DFT results

bare Cu(111), reaction [C4H10O3Si]H* + RuO4 → [C4H10O3Si]ORuO2(OH)* at a full inhibitor layer of butyltrihydroxysilane (bound by Si(nBu)(OH)3 → SiC4H11O3* + ½ H2; 5.4 per nm²), 1.48 nm² cell, gas at 10 Pa by transition-state theory on optB88-vdW//r2SCAN+rVV10 (remark: not checked against measurements; the reference layer relaxed to a lower form; with estimated vibrations) → log10(r_net / s⁻¹) per site at 150 °C, competing reactions neglected -9.2, log10(r_net / s⁻¹) per site at 250 °C, competing reactions neglected -7.4, log10(r_net / s⁻¹) per site at 350 °C, competing reactions neglected -6.7
bare TiN(100) surface, reaction [CH3O3S]* + Ru(tmm)(CO)3 → [CH3O3S]Ru(tmm)(CO)2* + CO (Ru(tmm)(CO)3 = tricarbonyl(trimethylenemethane)ruthenium) at a full inhibitor layer of methanesulfonic acid (bound by MeSO3H → CH3SO3* + ½ H2; 5.6 per nm²), less one molecule per cell,, 1.78 nm² supercell, gas pressure 10 Pa by transition-state theory on rev-vdW-DF2//r2SCAN+rVV10 (remark: not checked against measurements; from a constrained structure, not a true saddle; its electronic state is in doubt; with estimated vibrations) → log10(r_net / s⁻¹) per site at 150 °C, competing reactions neglected -19.0, log10(r_net / s⁻¹) per site at 250 °C, competing reactions neglected -15.8, log10(r_net / s⁻¹) per site at 350 °C, competing reactions neglected -13.6